HSE06 gives W on Pa's site in RbPaS3 (Pm-3m) a transition level above valence band (+1/0) of 0.74 eV, a transition level below conduction band (+1/0) of 1.38 eV, a transition level above valence band (0/-1) of 0.81 eV, a transition level below conduction band (0/-1) of 1.32 eV, a transition level above valence band (-1/-2) of 1.02 eV and a transition level below conduction band (-1/-2) of 1.10 eV.
r2SCAN gives the (100) surface of Y4ZrN5 (I4/m) (ending in half a plane of YN over ZrN) a work function of 1.82 eV.